Task: estimate the r2SCAN result for ordered Ga0.75Al0.25P [No. 121].
Answer: magnetic moment per atom 0.00 μB per atom